tetragonal CoFeSe₂ [P4̄m2, #115]
functional: r²SCAN+rVV10
remark: doubtful
average DOS within approximately ±0.2 eV of the Fermi level: 0.428 states/eV per atom

Ga3PSb2 [P3m1]
functional: AM05
average DOS within approximately ±0.2 eV of the Fermi level: 0.040 states/eV per atom

InGaNBi [P3m1]
functional: DFT (LDA)
average DOS within approximately ±0.2 eV of the Fermi level: 0.204 states/eV per atom
average band velocity magnitude at E_F: 9.379 10⁵ m/s

NiPdSi2 [P21], +4.5% biaxial strain in the (100) plane, other dimensions held
functional: LAK
average DOS within approximately ±0.2 eV of the Fermi level: 0.260 states/eV per atom

orthorhombic In₃GaP₄ [Pmmm, #47], 1.5 GPa
functional: PW91
remark: doubtful
average DOS within approximately ±0.2 eV of the Fermi level: 0.363 states/eV per atom

rock-salt zirconium nitride, under uniaxial strain of +0.75% in the [001] direction
functional: optB88-vdW
average DOS within approximately ±0.2 eV of the Fermi level: 0.341 states/eV per atom
average band velocity magnitude at E_F: 10.01 10⁵ m/s
strain energy per atom: 1.123 meV/atom
σ (uniaxial, tension positive): 3.584 GPa

Nb2S3Se [P3m1]
functional: DFT (LDA)
average DOS within approximately ±0.2 eV of the Fermi level: 0.888 states/eV per atom

CoPtSi2 [P21]
functional: WC
average DOS within approximately ±0.2 eV of the Fermi level: 0.403 states/eV per atom

tetragonal BiRuO₃ [P4mm, #99]
functional: r²SCAN+rVV10
average DOS within approximately ±0.2 eV of the Fermi level: 0.460 states/eV per atom

tetragonal CoNiAl₂ [P4/mmm, #123]
functional: DFT-PBEsol
average DOS within approximately ±0.2 eV of the Fermi level: 0.556 states/eV per atom
average band velocity magnitude at E_F: 3.823 10⁵ m/s

A7 antimony, shear strain of +4.5% between the [0001] and [11̄00] directions
functional: DFT-PBEsol
remark: doubtful: the k-mesh, or the interpolation on it, may be too coarse
average DOS within approximately ±0.2 eV of the Fermi level: 0.112 states/eV per atom

hexagonal tantalum nitride [P6₃/mmc, #194], lattice parameters set to ZrN values
functional: DFT-r2SCAN
average DOS within approximately ±0.2 eV of the Fermi level: 0.242 states/eV per atom